tetragonal Os4Al in I4/m, tetragonal
functional: PET-MAD-S 1.6 (machine-learned potential)
ΔEf: 0.06 eV atom⁻¹

monoclinic MgHfZr in P2/m, monoclinic, m/n superlattice, m = 1, n = 1
functional: DFT (PBEsol)
ΔEf: 0.04 eV atom⁻¹

cubic Ti3Ag in Pm-3n, cubic
functional: RPA@r2SCAN
ΔEf: 0.06 eV atom⁻¹

rhombohedral Sc3C in R-3m, rhombohedral
functional: PET-OMat-S (machine-learned potential)
ΔEf: -0.31 eV atom⁻¹

A15 Mo3Si in Pm-3n, cubic
functional: r2SCAN+SOC
ΔEf: -0.33 eV atom⁻¹
expt.: formation enthalpy -116.5 kJ/mol (cubic)

SrInBi2 in P4/mmm
functional: r2SCAN meta-GGA
ΔEf: -0.49 eV atom⁻¹

LaLuV2O8 in I-4m2, 1 + 1 superlattice
functional: WC
remark: doubtful: it includes the strain energy of another functional's geometry
ΔEf: -3.19 eV atom⁻¹

tetragonal UCuP2 in P4/nmm, tetragonal
functional: PET-OMat-S (machine-learned potential)
ΔEf: -0.64 eV atom⁻¹

tetragonal MgAl2Se4 in I-4, tetragonal
functional: PET-OMAD-S (machine-learned potential)
ΔEf: -0.95 eV atom⁻¹

tetragonal MoPdCoNiGe2 in P4mm, tetragonal, m/n superlattice, m = 2, n = 2
functional: PET-OMat-S (machine-learned potential)
ΔEf: -0.18 eV atom⁻¹

orthorhombic BaAuSn in Pnma, orthorhombic
functional: DFT-LDA
remark: doubtful: it includes the strain energy of another functional's geometry
ΔEf: -0.73 eV atom⁻¹

cubic TiRhCu4 in F-43m, cubic
functional: SOGGA
ΔEf: -0.17 eV atom⁻¹